Calculated properties

According to DFT (r2SCAN), CuHgPuO5 (space group #15) has an energy above hull of 109 meV/atom, a cohesive energy of 4.26 eV/atom, a density of 8.11 g/cm³ and a formation energy with spin-orbit coupling of -1.588 eV/atom.
According to r²SCAN+rVV10, C16H12N6Pd (space group #14) has an electron mass (at 3° from the normal to the bc plane) of 1.5 m_e, an electron mass (along b) of 1.6 m_e and an electron mass (at 3° from c) of 11 m_e.
At the DFT (r2SCAN) level, SrYAgS3 (space group #12) shows a volume of 23.3 Å³ per atom.
At the DFT (r2SCAN) level, LiV3I8 (space group #166) shows a mean spins with what they induce (V) of 2.67 μB.
According to DFT (r2SCAN), K2CdF4 (space group Pbam) has an electrons per atom (filled shells, K 3p) of 6.0, a band centre from the valence band top (filled shells, K 3p) of -10.01 eV, an electrons per atom (filled shells, Cd 4d) of 10, a band centre from the valence band top (filled shells, Cd 4d) of -4.86 eV, an electrons per atom (filled shells, F 2p) of 5.8 and a band centre from the valence band top (filled shells, F 2p) of -1.31 eV.
According to DFT (r2SCAN), La3CuAl3 (space group #12) has an elastic constant (C44) of 33.8 GPa, an elastic constant (C55) of 19.2 GPa, an elastic constant (C66) of 29.4 GPa, an elastic constant (C15) of 21.7 GPa, an elastic constant (C25) of -3.9 GPa and an elastic constant (C35) of 17.4 GPa.
According to DFT (r2SCAN), Li6AmO6 (space group R-3m) has a mean Bader basin volume (Li) of 3.0 Å³, a mean Bader basin volume (Am) of 13.9 Å³ and a mean Bader basin volume (O) of 18.2 Å³.
According to r²SCAN+U+rVV10, FeGa2Cl8 (space group #15) has an energy above hull of 0.0 meV/atom and a density of 2.88 g/cm³.